With PBEsol on HSE06 geometries, we obtain for the complex formed by Ga-site Sc and a N-site vacancy (Sc<sub>Ga</sub>–V<sub>N</sub>) in hexagonal gallium mononitride (charge -1, spin 1, about Cs symmetry, nucleus: Sc with 3 N at 2.11 to 2.13 Å, part of the defect and with the most spin) (remark: transition-metal guests' couplings missed their lab check; the ground state is unsure; the orbital term is left out, and may be large) an isotropic ⁴⁵Sc hyperfine coupling a of 0.04 MHz and an axial ⁴⁵Sc hyperfine coupling b (A∥ = a + 2b) of -4.83 MHz.